r2SCAN predicts that the (101) facet of tetragonal palladium thallium arsenide Pd5TlAs (space group P4/mmm, tetragonal) has a surface energy of 1.26 J/m2.
r2SCAN gives the (10-11) surface of Sc9Al3N2 (space group P-3m1) a surface energy of 1.40 J/m2.